Simulation summary

1. Hg4ZnCdTe6 [No. 5]: GGA-PBEsol volume 29.3 Å³/atom
2. CoNi2Cl5Br [Cm]: vdW-DF2 volume 23.2 Å³/atom